Computed values

At the transition-state theory on rev-vdW-DF2//r2SCAN+rVV10 level, the reaction Si3H8(g) → SiH(SiH3)2* + H* (dissociative adsorption) at neighbouring atoms of two dimers in one row (bare Si and bare Si) on adsorbate-free Si(001)-(2×1) (2.36 nm² slab cell) (remark: r2SCAN+rVV10 missed its lab check on barriers; a barrierless path may exist; a state with two lone dangling bonds may have a lower, spin-polarized form) shows a log10 k (s⁻¹) for barrier crossing from the adsorbed state, 800 °C of 10.9 and a log10 k (s⁻¹) for barrier crossing from the adsorbed state, 1000 °C of 11.2.
At the DD-PBE0 on HSE06 geometries level, a Si–vacancy defect pair (Si$_\text{Hf}$–V$_\text{Hf}$) in monoclinic hafnium oxide [P2$_{1}$/c] (charge -3, spin 1/2, about C1 symmetry, nucleus: Si with 4 O at 1.58 to 1.72 Å and 1 Hf at 2.84 Å, part of the defect, 3.41 Å from the atom with the most spin) (remark: the isotropic part lacks core polarization) shows an isotropic part of the ²⁹Si hyperfine tensor of 0.43 MHz and a silicon-29 dipolar hyperfine coupling constant (A∥ − A$_{iso}$)/2 of -0.37 MHz.
According to ωB97M-V//ωB97X-D3(BJ), the gas-phase ion-pair formation e⁻ + AlBr3(NHMe2) → AlBr2(NHMe2)⁺ + Br⁻ + e⁻ (remark: not checked against measurements) has a reaction threshold energy from thermochemistry at 0 K of 7.13 eV.
According to r2SCAN+rVV10 + harmonic transition-state theory on rescaled rev-vdW-DF2 geometries and vibrations, diffusion of subsurface B toward the Al-terminated θ-CuAl$_{2}$(001) surface (boron at 1.4 atoms per nm², moving from its lowest energy minimum at depths of 2.15 to 4.3 Å to its lowest at depths up to 2.15 Å) (remark: not checked against measurements) has a log₁₀ k (T = 200 °C, k in s⁻¹) of 6.0, a log₁₀ k (T = 300 °C, k in s⁻¹) of 7.2 and a log₁₀ k (T = 400 °C, k in s⁻¹) of 8.1.
According to PBEsol on rescaled r2SCAN geometries, a freestanding nanowire (growth direction [100], diameter 1.68 nm) of Ir (iridium) [Fm$\bar{3}$m] (60 atoms per unit cell) has a density of states at the Fermi level of 0.830 states/(eV atom).
At the HSE06 on r2SCAN geometries level, an O atom (bonded to 2 In and 2 Zn; 3.01 Å from the defect) at an O vacancy (charge +2; the missing O was bonded to 4 Zn; nearest metals Zn at 1.9 Å, Zn at 2.3 Å, Zn at 2.3 Å, Zn at 2.6 Å and Zn at 3.1 Å) in amorphous ternary oxide containing indium and zinc in a mole ratio of 1 to 5 (remark: such values missed their lab check; a learned potential made the glass) shows an oxygen-17 quadrupolar coupling C_Q of 2.36 MHz.
According to LAK + Boltzmann transport with a constant mean free path, La$_{2}$PBr$_{2}$ [P$\bar{3}$m1] (r²SCAN geometry) (remark: the same calculation in r2SCAN missed its lab check; without dispersion, so weakly bound layers or chains may lie too far apart; so anisotropic that a polycrystal's value can lie far from the mean; numerically unsure, as it hardly conducts in one direction) has an ordinary R$_{H}$ at 295 K (H ∥ a, low-field limit, negative if electron-like) of -4.65 ×10⁻¹⁰ m³/C, a 295 K low-field ordinary Hall coefficient (B along c, electrons negative, holes positive) of -9.08 ×10⁻¹⁰ m³/C and a directional mean of the ordinary Hall coefficient for ω$_{cτ}$ ≪ 1 at 295 K (R$_{H}$ < 0 for electrons) of -6.12 ×10⁻¹⁰ m³/C.
At the LAK on r2SCAN geometries level, an O atom (bonded to 1 In and 2 Ga at 1.86 to 2.19 Å) in amorphous In-Ga-Zn oxide (In:Ga:Zn = 1:3:2) (defect-free, quenched sample 5) (remark: such values missed their lab check; a learned potential made the glass; the sign means little, as η is near 1) shows an oxygen-17 quadrupolar coupling C_Q of 2.28 MHz.
At the PBEsol ΔSCF on r2SCAN+rVV10 geometries level, a C atom (in CHO2; bonded to H and 2 O) of reacted HCOOH (split into CHO2 (on Al) and H (on O)) on bare α-Al$_{2}$O$_{3}$ (0001) substrate (at a coverage of 0.73/nm²) (remark: not checked against measurements; other products may be lower; less sure, as electrons probably drifted into a level that the hole pulls down) shows a C 1s binding energy shift vs. gaseous HCOOH (reference C bonded to H and 2 O) of -2.24 eV.
According to rev-vdW-DF2, SiHBr$_{2}$* → SiHBr* + Br* on Si-terminated TiSi(210) (b < c < a) has a breaking Si-Br bond distance at the TS of 2.92 Å, a magnitude of the TS imaginary frequency with the slab atoms held fixed of 114 cm-1, a net QTAIM charge on the adsorbate in the transition state of -0.81 e and a ZPE(TS) − ZPE(reactant state) of -0.02 eV.
According to dielectric-dependent range-separated hybrid r2SCAN, C_Se in free-standing monolayer 1T-SnSe$_{2}$ (remark: the same atoms are lower as another defect; such values missed their lab check) has a charge-state transition level (+2/+1) referenced to the VBM of 0.66 eV, a charge-state transition level (+2/+1) under the CBM of 1.71 eV, a CTL (+2/+1) w.r.t. vacuum of -6.39 eV, a charge-state transition level (+1/0) referenced to the VBM of 1.42 eV, a charge-state transition level (+1/0) under the CBM of 0.94 eV and a CTL (+1/0) w.r.t. vacuum of -5.62 eV.
According to r2SCAN, the 90° partial dislocation of Shockley type in InP (indium phosphide) [F$\bar{4}$3m] (Burgers vector 1/6⟨112⟩, line along ⟨110⟩, glide plane (111), core structure: glide set, with the double-period reconstruction, dipole array with cores 20 Å apart) (remark: not checked against measurements) has a smallest bond angle in the phosphorus-core dislocation structure of 92 deg, a widest bond angle at the phosphorus core of 133 deg, a minimum relative change in atomic Voronoi volume at the P core, relative to bulk of -5.9 % and an upper limit of the per-atom Voronoi volume change with respect to the perfect crystal, P core of 6.3 %.
According to ωB97X-D3(BJ), the transition state of the gas-phase reaction RuCp2 + SiH(NH2)3 → RuHCp + Si(NH2)3(cyclo[CHCHCHCHCH]) (singlet path; second reactant: a molecular model of a hydride on nitride; surface modeled: silicon nitride) (remark: another of the model's groups binds in the highest saddle, which may lie too low) has a length of the forming Si–C bond of 2.30 Å and a Mayer bond order between the bond-forming Si and C atoms of 0.48.
According to r2SCAN ΔSCF on r2SCAN+rVV10 geometries, a C atom (in C6H18N3Si; bonded to 3 H and N; C-N 1.45 Å) of reacted SiH(NMe2)3 (split into C6H18N3Si (on Ru) and H (on Ru)) on bare Ru(0001) surface (at a coverage of 0.99/nm²) (remark: its lab check passed, but had no case like this; other products may be lower; the hole is probably overscreened in this small cell) has a BE(C 1s) relative to the Fermi edge with single-line experimental calibration of 285.53 eV.
At the a mean-field microkinetic model on rev-vdW-DF2 (worse than guessing on published processes) level, an AB-type thermal ALD cycle for Mo on Mo(110) (A = Mo((CH$_{3}$)$_{3}$CN)2Cl$_{2}$, B = H$_{2}$O) (doses: 10 Pa for 2 s then 100 Pa for 10 s, with 5 s purges) (remark: this model missed its lab check; the model has no sink for the precursor's carbon, so any that stays limits growth; saturation is unsure, as dense layers rebuild the surface; no growth of Mo, with solid C favoured; that may be false, as this functional puts deposition too far uphill) shows a net areal density of Mo atoms added per cycle at 200 °C of 0.00 atoms/nm².
At the r2SCAN + spin-orbit coupling + Boltzmann transport with a constant relaxation time level, MoSi2-type Zr$_{2}$Cu (r²SCAN geometry) (remark: the same calculation in r2SCAN missed its lab check on Hall coefficients for a constant mean free path; the lattice has imaginary phonons at 295 K in one or more functionals; the mean Hall coefficient's sign depends on the scattering that is assumed) shows an ordinary R$_{H}$ at 295 K (H ∥ a, low-field limit, negative if electron-like) of 0.936 ×10⁻¹⁰ m³/C, a 295 K low-field ordinary Hall coefficient (B along c, electrons negative, holes positive) of -1.44 ×10⁻¹⁰ m³/C and a directional mean of the ordinary Hall coefficient for ω$_{cτ}$ ≪ 1 at 295 K (R$_{H}$ < 0 for electrons) of 0.144 ×10⁻¹⁰ m³/C.
According to RPBE-D3//r2SCAN+rVV10, AlCl3 on F/H-terminated GaN(10-10) (one F atop every surface Ga, one H atop every surface N) (molecular adsorbate, areal density 1.01 nm⁻²) (remark: not checked against measurements; at best metastable, as a reacted form is lower in r2SCAN+rVV10) has an E(adsorbate/surface) − E(surface) − ½E(Al$_{2}$Cl$_{6}$) of -0.77 eV.
According to r2SCAN+rVV10//rev-vdW-DF2, the decomposition CH$_{3}$C* → CH$_{2}$C* + H* over Al-terminated γ-TiAl(110) (remark: not checked against measurements; the slab's lower magnetic state isn't used) has a reaction energy relative to isolated adsorbed species, without coadsorbate interactions of 0.02 eV.
At the transition-state theory on optB88-vdW//r2SCAN+rVV10 level, the reaction HfCl4 → HfCl3* + Cl* at a full inhibitor layer of 1,2,4-triazole (bound by triazole → C2H3N3*; 2.7 per nm²), less one molecule per cell, on pristine W(110) (in-plane cell area 1.48 nm², pressure of the gas 10 Pa) (remark: not checked against measurements; an unconfirmed saddle; with estimated vibrations) shows an Arrhenius activation energy at 250 °C, relative to the adsorbed state of 0.20 eV, a log k (base 10, k in s⁻¹) for the surface reaction from the adsorbed state at 250 °C of 11.2, a log10 of the back-reaction rate constant in s⁻¹ at 250 °C of 12.6 and a log10 of the site-normalized forward reaction rate in s⁻¹ at 250 °C, treating the reaction as irreversible of 4.1.
At the B2GP-PLYP-D3(BJ)//ωB97X-D3(BJ) level, dissociative electron attachment to gas-phase C$_{5}$F$_{12}$ yielding CF$_{3}$CF$_{2}$CF$_{2}$CF$_{2}$CF$_{2}$⁻ + F (parent molecule: perfluoropentane) (remark: not checked against measurements) shows a reaction threshold energy from thermochemistry at 0 K of 3.14 eV.
According to r2SCAN with HSE06 band edges, interstitial Mn (Mn$_\text{i}$) in zinc blende gallium arsenide [F$\bar{4}$3m] (growth conditions chosen to minimise the dopant's formation energy, Mn chemical potential -0.37 eV referenced to the element) (remark: a lower state may be missing; not checked against measurements) has a formation energy at the VBM for charge state +2 of 0.63 eV, a formation energy at the VBM for charge state +1 of 1.60 eV and a formation energy (E$_{F}$ = E$_{g}$/2) of 1.99 eV.
At the rev-vdW-DF2 level, CHCHCHC* → CCHCHC* + H* on the Si-terminated C54-TiSi$_{2}$(111) surface (remark: this method missed its lab check; the surface itself rearranges) shows an activation energy from the adsorbed reactant of 1.12 eV.
At the a mean-field microkinetic model on r2SCAN+rVV10//rev-vdW-DF2 (worse than guessing on published processes) level, PtSi growth on Si-terminated PtSi(011) (unit cell with b < a < c) by thermal ALD with Pt(PF$_{3}$)$_{4}$, SiCl$_{4}$ and H$_{2}$ dosed in that order (doses: 10 Pa for 2 s then 100 Pa for 10 s then 100 Pa for 10 s, with 5 s purges) (remark: this model missed its lab check; growth from the precursor alone may be false; saturation is unsure, as dense layers rebuild the surface; no growth of PtSi; that may be false, as this functional puts deposition too far uphill) shows a net areal density of Pt atoms added per cycle at 100 °C of 0.00 atoms/nm², a net areal density of Si atoms added per cycle at 100 °C of 0.00 atoms/nm², a net areal density of Pt atoms added per cycle at 200 °C of 0.00 atoms/nm² and a net areal density of Si atoms added per cycle at 200 °C of 0.00 atoms/nm².
At the r2SCAN level, Al on Ge's site in diamond-cubic Ge [Fd-3m] (charge -1) shows a direction-independent on-site spring constant k of aluminum of 10.9 eV/Å².